Calculated properties

Task: estimate the DFT-r2SCAN result for CsInGa2 in Imm2, No. 44.
Answer: ΔHf -0.2 eV atom⁻¹

Task: estimate the DFT-r2SCAN result for BaAu4Ga4 in I4/m, No. 87 (without spin polarization).
Answer: ΔHf -0.5 eV atom⁻¹

Q: What does DFT-r2SCAN give for Ni2FeO4 in Fd-3m, No. 227?
A: The ΔHf is -1.4 eV atom⁻¹.

Q: What does r²SCAN+rVV10 give for α-ZrNCl in Pmmn?
A: The ΔHf is -2.1 eV atom⁻¹.

Q: What does DFT-r2SCAN give for KOsCl6 in I-4, No. 82?
A: The ΔHf is -1.1 eV atom⁻¹.

Task: estimate the HSEsol result for K2MoCl4 in P4/mmm.
Answer: ΔHf -1.6 eV atom⁻¹

Q: What does r²SCAN+rVV10 give for Th3Sn2Se8 in R-3m, No. 166?
A: The ΔHf is -1.4 eV atom⁻¹.

Task: estimate the DFT-r2SCAN result for LaOsSi in Pnma, No. 62 (without spin polarization).
Answer: ΔHf -0.6 eV atom⁻¹

Task: estimate the DFT-r2SCAN result for LiSr3Fe2N3 in Cccm, No. 66.
Answer: ΔHf -0.6 eV atom⁻¹

Task: estimate the DFT-r2SCAN result for V3CrSi8 in C222, No. 21 (without spin polarization).
Answer: ΔHf -0.4 eV atom⁻¹

Q: What does r²SCAN+rVV10 give for FrLaS2 in P63/mmc, No. 194?
A: The ΔHf is -2.1 eV atom⁻¹.

Q: What does r²SCAN+rVV10 give for UAsTe in P4/nmm?
A: The ΔHf is -1.0 eV atom⁻¹.